Y6In5Sn [Immm] by r²SCAN => states at Fermi level with spin-orbit coupling 0.47 per eV per atom
Pt-Cu-Au compound PtCuAu2 [P4mm] by r²SCAN => states at Fermi level with spin-orbit coupling 0.37 per eV per atom
Sr-Au-Al compound Sr3Au8Al3 [C2/m] by r²SCAN => states at Fermi level with spin-orbit coupling 0.36 per eV per atom
Ba-Mg-Pt compound BaMg2Pt2 [I4/mmm] by r²SCAN => states at Fermi level with spin-orbit coupling 0.36 per eV per atom
Hf2Co3Ga [P63/mmc] by r²SCAN => states at Fermi level with spin-orbit coupling 0.42 per eV per atom
Ca2Pt2Bi [C2/c] by r²SCAN => states at Fermi level with spin-orbit coupling 0.41 per eV per atom
Ir-Zn compound Ir3Zn [I4/mmm] by r²SCAN => states at Fermi level with spin-orbit coupling 0.53 per eV per atom, cohesive energy with spin-orbit coupling 5.24 eV/atom
Rb2Sc2Sb2O [I4/mmm] by r2SCAN+rVV10 => states at Fermi level with spin-orbit coupling 0.007 per eV per atom
BiCoSbO6 [P4_2nm] by r2SCAN+U => states at Fermi level with spin-orbit coupling 0.016 per eV per atom
Ca-Ni-Sn compound Ca3Ni2Sn4 [C2/m] by r²SCAN => states at Fermi level with spin-orbit coupling 0.49 per eV per atom
Cr5Te4Se4 [C2/m] by r²SCAN => states at Fermi level with spin-orbit coupling 0.26 per eV per atom
Sc-Ta-Al compound ScTaAl [P4/nmm] by r²SCAN => states at Fermi level with spin-orbit coupling 0.52 per eV per atom, cohesive energy with spin-orbit coupling 5.28 eV/atom
Sr-La-Rh-Sn compound Sr2LaRh4Sn3 [P-4m2] by r²SCAN => states at Fermi level with spin-orbit coupling 0.48 per eV per atom
Sc-Ir-In compound Sc4Ir5In [P4/mmm] by r²SCAN => states at Fermi level with spin-orbit coupling 0.15 per eV per atom
Fe-Ir compound Fe5Ir [P4/mmm] by r²SCAN => states at Fermi level with spin-orbit coupling 0.50 per eV per atom, cohesive energy with spin-orbit coupling 5.00 eV/atom
Ba3Pd9SbP2 [P-3m1] by r²SCAN => states at Fermi level with spin-orbit coupling 0.55 per eV per atom